DFT results

| Formula | Symmetry | Functional | Mean distance from the Se site to its 4 nearest neighbours [Å] |
|---|---|---|---|
| Cu3AgZn2Si2Se8 | C2, monoclinic | HSE06 | 2.438 |